At the r²SCAN+rVV10 level, Ag2GeBr6 (R-3) shows a ΔH_f of -0.5 eV atom⁻¹.

At the r²SCAN level, Ti5NbO12 (C2/m) shows a ΔH_f of -3.2 eV atom⁻¹.

According to r²SCAN+D4, NH2Se2Br2 (P-1) has a ΔH_f of -0.1 eV atom⁻¹.

According to r²SCAN, titanium ruthenium fluoride (TiRuF6) (R-3) has a ΔH_f of -2.8 eV atom⁻¹.

According to r²SCAN, barium lutetium oxide (BaLu2O4) (Cmcm) has a ΔH_f of -3.5 eV atom⁻¹.

According to r²SCAN+rVV10, manganese rhodium sulfide (MnRh3S6) (P2_1) has a ΔH_f of -0.7 eV atom⁻¹.

According to r²SCAN+rVV10, NbTcO4Cl4 (Amm2) has a ΔH_f of -1.6 eV atom⁻¹.

At the r²SCANh level, Lu3Ta2O9(OH) (Pc) shows a ΔH_f of -3.3 eV atom⁻¹.

At the r²SCAN+U level, Mg4CoO5 (I4/m) shows a ΔH_f of -2.7 eV atom⁻¹.

According to HSEsol, sodium beryllium arsenide (NaBeAs) (P-6m2) has a ΔH_f of -0.5 eV atom⁻¹.

At the r²SCAN level, YFe2Co3 (P6/mmm) shows a ΔH_f of -0.1 eV atom⁻¹.

At the r²SCAN level, yttrium nickel boride (YNiB2) (Pnma) shows a ΔH_f of -0.5 eV atom⁻¹.